V3N5 [#63]
functional: revTPSS
theoretical band gap: 0.00 eV

Na2Nb2Se3S [P3m1]
functional: GGA-PBEsol
theoretical band gap: 0.48 eV

ZnTe (zinc telluride) [#166], 2D sheet, 3 monolayers
functional: HSE06+D3
theoretical band gap: 1.80 eV
experiment: bulk ZnTe (sphalerite, F-43m): band gap = 2.25 eV (at Γ)

ZnIn2Se2S2 [#35]
functional: HSE
theoretical band gap: 1.99 eV